First-principles data

At the HSE06 level, K₂CaSiO₄ in Pca2₁ shows a calculated energy band gap of 5.33 eV.

According to r2SCAN, Ti4SiN3 in P63/mmc has a magnetic moment per atom of 0.00 μB per atom.

According to r²SCAN+rVV10, the (101̄0) surface of Sc₂Ta₂W₃Re₂ intermetallic in P3̄m1 has a work function Φ of 3.70 eV.

At the G0W0 from r²SCAN level, potassium zinc rhodium selenide (KZn₂RhSe₄) in P3̄m1 (start: r²SCAN) shows a G0W0-corrected r2SCAN minimum direct band gap of 2.22 eV and an offset of the smallest direct gap above the band gap in G0W0 starting from r2SCAN of 0.28 eV.

At the G0W0 with the Bethe-Salpeter equation (from r²SCAN) level, gallium aluminum oxide (Ga₄Al₂O₇) in Cmc2₁ shows a calculated optical energy gap from BSE on top of G0W0 of 4.73 eV, a lowest direct exciton energy (G0W0+BSE) of 4.73 eV and a calculated excitonic binding energy entering the optical bandgap of 0.41 eV.

At the HSE06 level, Y2Be2FeSi2O10 in P21/c (remark: the magnetic order is undecided) shows a maximum on-site magnetic moment of 3.40 Bohr magnetons, a saturation magnetic polarisation Js of 0.26 T and a ferromagnetic stabilization energy relative to the lowest competing magnetic order of 0.0 meV per magnetic atom.

According to r2SCAN, strontium zirconium fluoride (Sr₃ZrF₁₀) in Cmcm has a volume of 13.8 Å3/atom.

At the r²SCAN+rVV10 level, the (011̄2) surface of potassium barium oxide (K₂BaO₂) in P3̄m1 shows an ionization potential (semilocal DFT) of 2.73 eV and an electron affinity χ from a semilocal functional of -0.03 eV.